DFT results

At the r2SCAN molecular dynamics level, one impact of a neutral 25 eV Ne atom on Cu(111) without adsorbates (normal incidence, aim line 0.71 Å off one topmost Cu and 1.90 Å off a second topmost Cu, 0 K) (remark: not checked against measurements; the pseudopotentials make the closest collision's repulsion too low; one trajectory, not a mean) shows a number of ruptured substrate bonds in the final configuration of 0.00.